1. Sn8Ni3CoPd2 (space group P1, No. 1): N12 (remark: doubtful: it includes the strain energy of another functional's geometry) ΔH_mix relative to PdNi2Sn4 (C2/m) and PdCo2Sn4 (C2/m) -0.130 meV atom⁻¹